First-principles data

Crystal  Symmetry  Functional  Result
monoclinic TiSn4S9Se  Cm  r2SCAN+D3(BJ)  lattice constant a 13.41 Å; lattice constant b 3.627 Å; lattice constant c 14.01 Å; density 4.342 g/cm³; mean distance to the nearest neighbour 2.532 Å; β of the conventional cell 92.44 °
orthorhombic CoNi3Al4  Pmmm  r2SCAN meta-GGA  lattice constant a 2.818 Å; lattice constant b 4.056 Å; lattice constant c 8.120 Å
tetragonal Cd2HgZnTe4  P-42m  r2SCAN meta-GGA  lattice constant a 6.447 Å; lattice constant c 6.452 Å
tetragonal Ta5Rh4Pt  P4/mmm  r2SCAN meta-GGA  lattice constant a 2.842 Å; lattice constant c 19.46 Å; density 15.97 g/cm³; mean distance to the nearest neighbour 2.783 Å; shortest distance between two atoms 2.773 Å